formula; symmetry; case; theory; remark; result; observed
chalcopyrite AgInSe2; I-42d; (110) surface, 8.8 Å film; PET-OMAD-S+D3(BJ) (machine-learned potential); -; specific surface energy 0.55 J/m2; -
(101̄0)-oriented HfZr₂N₃ surface; P3̄m1, no. 164; 11.1 Å thin film; GGA-PBEsol; -; specific surface energy 2.77 J/m2; -
Sc₄InN₅; R3̄m, no. 166; -; DFT-LDA; doubtful: it includes the strain energy of another functional's geometry; formation energy per atom -1.83 eV atom⁻¹; -
(100)-oriented NbWSi₄ surface; Cmmm, no. 65; 6.9 Å thin film; r²SCAN; -; specific surface energy 2.27 J/m2; -
La₃ZnO₄; P4̄3m, no. 215; -; GGA-PBEsol; -; formation energy per atom -2.42 eV atom⁻¹; -
WSiC2; P3m1; B substituting for C (next to 3 Si and 1 W), 1 in 16; DFT-LDA; -; DOS within ~0.4 eV of E_F 0.342 states/eV per atom; -
(001)-oriented Ta₂VC₃ surface; Immm, no. 71; 13.7 Å thin film; PET-MAD-S 1.6 (machine-learned potential); -; specific surface energy 3.61 J/m2; -
(010)-oriented In₂GaSb₃ surface; Imm2, no. 44; 13.5 Å thin film; GGA-PBE; doubtful: it includes the strain energy of another functional's geometry; specific surface energy 0.37 J/m2; -
hexagonal gallium(II) sulfide; -; 2D sheet, N = 2 layers; revPBE+D3; -; CBM depth below vacuum 3.61 eV; -
(112̄0)-oriented NaSbTe₂ surface; R3̄m, no. 166; 8.7 Å thin film; GGA-PBEsol; -; specific surface energy 0.32 J/m2; -
GeBi₂Te₄; R3̄m, no. 166; 2D sheet, 1-layer; rev-vdW-DF2; -; "average nearest-neighbour interatomic distance 3.039 Å; vertical distance between the top and bottom atoms 11.08 Å; cell length a 4.336 Å"; -
(112̄0)-oriented CdHgTe₂ surface; R3m, no. 160; 9.4 Å thin film; HSE; -; CBM depth below vacuum 3.95 eV; -
NiSi; Pmmn; (001) surface, 9.4 Å film; r²SCAN; -; specific surface energy 2.03 J/m2; -
CaY2Te2Se2; P2/m; As substituting for Se, 1 in 8; GGA-PBEsol; -; "cell length a 7.107 Å; unit cell dimension b 4.275 Å; lattice constant c 7.235 Å; average distance from the dopant site to its 4 nearest neighbors 2.849 Å; volume change per atom 0.273 %"; -
rock-salt MgSe; Fm-3m; P substituting for Se, 1 in 27; HSE; -; "calculated widest band gap in the vicinity of the Fermi level 1.975 eV; calculated E_gap (HOMO-LUMO) 0.490 eV; total magnetic moment per cell 1 μB; maximum local spin moment 0.247 μB"; undoped MgSe (zinc blende, F-43m): band gap 4.05 eV (300 K)
(001)-oriented copper surface; -; 16.3 Å thin film; GGA-PBE; -; "average nearest-neighbour interatomic distance 2.560 Å; slab thickness between the outermost nuclei 14.52 Å; separation of the closest pair of atoms 2.539 Å"; -
(001)-oriented Nb₃Mo₄ surface; C2/m, no. 12; 7.1 Å thin film; GGA-PBE; -; "average nearest-neighbour interatomic distance 2.662 Å; slab thickness between the outermost nuclei 5.704 Å; separation of the closest pair of atoms 2.611 Å"; -
(112̄0)-oriented Al₂PAs surface; R3m, no. 160; 3.9 Å thin film; r2SCAN+D4; -; calculated bandgap energy 2.41 eV; -
Nb2Mo3; I4/mmm; (110) surface, 4.5 Å film; rev-vdW-DF2; -; DOS within ~0.2 eV of E_F 1.269 states/eV per atom; -
Zr₃GeO₈; P2/m, no. 10; -; GGA-PBEsol; -; directional harmonic mean hole mass ⟨1/m_h*⟩⁻¹ 1.918 m₀; -
Mg₆SbPAs₂; Fmm2, no. 42; -; GGA-PBEsol; doubtful; directional harmonic mean hole mass ⟨1/m_h*⟩⁻¹ 0.537 m₀; -
(112̄0)-oriented Al₃PAs₂ surface; P3m1, no. 156; 6.0 Å thin film; HSEsol; -; calculated smallest direct gap 1.118 eV; -
zinc-blende BP; F-43m; neutral B-on-P antisite, 54-atom cell; r²SCAN; -; "calculated widest band gap in the vicinity of the Fermi level 1.209 eV; calculated E_gap (HOMO-LUMO) 0.000 eV"; undoped BP (zinc blende, F-43m): band gap 2.0 eV
(100)-oriented rutile-type silica surface; -; 4.2 Å thin film; GGA-PBE; -; "average nearest-neighbour interatomic distance 1.704 Å; slab thickness between the outermost nuclei 3.890 Å; separation of the closest pair of atoms 1.698 Å"; -